Computed values

PBE+U gives YAgV2O6 (Pmn21) a lattice constant a of 7.769 angstrom, a cell length b of 5.532 angstrom and a lattice constant c of 5.280 angstrom.
PBE+U predicts that EuGeSi3O9 (P-6c2, no. 188) has a lattice constant a of 6.551 angstrom and a lattice constant c of 9.701 angstrom.
DFT-PBE gives GaAlO3 (Cm, no. 8) (-2% isotropic strain within the (010) plane) a lattice constant a of 11.94 angstrom, a cell length b of 3.046 angstrom, a lattice constant c of 5.677 angstrom, a crystallographic density D_x of 4.795 g/cm^3, an avg. NN distance r_NN of 1.825 angstrom and a shortest bond length from O to its first coordination sphere of 1.772 angstrom.
DFT (r2SCAN) gives Ti3Nb2N5 (Immm) (-1% biaxial strain in the (001) plane) a lattice constant a of 2.992 angstrom, a cell length b of 4.271 angstrom, a lattice constant c of 15.51 angstrom, a crystallographic density D_x of 6.692 g/cm^3, an avg. NN distance r_NN of 2.116 angstrom and a shortest bond length from N to its first coordination sphere of 2.092 angstrom.
DFT-PBEsol predicts that GeC3Si6 (Cm, no. 8) (+2% isotropic strain within the (001) plane) has a lattice constant a of 11.62 angstrom, a cell length b of 3.400 angstrom, a lattice constant c of 8.436 angstrom, a crystallographic density D_x of 3.181 g/cm^3, an avg. NN distance r_NN of 1.913 angstrom and a shortest bond length from C to its first coordination sphere of 1.593 angstrom.
DFT-PBE predicts that PrFe2Co3Si3 (Cmcm) has a lattice constant a of 3.754 angstrom, a cell length b of 11.73 angstrom and a lattice constant c of 11.52 angstrom.
DFT-PBE predicts that Bi2CdS4 (I-42d) (at 2 GPa) has a lattice constant a of 9.420 angstrom, a lattice constant c of 8.153 angstrom, a crystallographic density D_x of 6.047 g/cm^3, an avg. NN distance r_NN of 2.631 angstrom, a shortest bond length from Cd to its first coordination sphere of 2.599 angstrom and a maximum first-shell bond length around cadmium of 2.599 angstrom.
DFT-PBEsol gives NaZn2Ge2 (I4/mmm, no. 139) (+2% axial strain in the [001] direction) a lattice constant a of 4.154 angstrom, a lattice constant c of 10.93 angstrom, a crystallographic density D_x of 5.266 g/cm^3, an avg. NN distance r_NN of 2.657 angstrom, a shortest bond length from Na to its first coordination sphere of 3.191 angstrom and a maximum first-shell bond length around sodium of 3.432 angstrom.
DFT-PBE gives Tl2Pb2CuO6 (I4/mmm) (at 2.5 GPa) a lattice constant a of 3.800 angstrom, a lattice constant c of 23.01 angstrom, a crystallographic density D_x of 9.825 g/cm^3, an avg. NN distance r_NN of 2.107 angstrom, a shortest bond length from O to its first coordination sphere of 1.900 angstrom and a maximum first-shell bond length around oxygen of 2.076 angstrom.
DFT-PBE predicts that Si3CGe2 (I-4m2, no. 119) has a lattice constant a of 3.655 angstrom, a lattice constant c of 15.81 angstrom, a crystallographic density D_x of 3.798 g/cm^3 and an avg. NN distance r_NN of 2.213 angstrom.
DFT-PBE gives Ho5Mn3Ga2 (I213, no. 199) a lattice constant a of 9.600 angstrom.
DFT-PBEsol gives WMo2C3 (P-6m2) (at 6 GPa) a lattice constant a of 2.878 angstrom, a lattice constant c of 8.407 angstrom, a crystallographic density D_x of 11.34 g/cm^3, an avg. NN distance r_NN of 2.172 angstrom, a shortest bond length from W to its first coordination sphere of 2.177 angstrom and a maximum first-shell bond length around tungsten of 2.177 angstrom.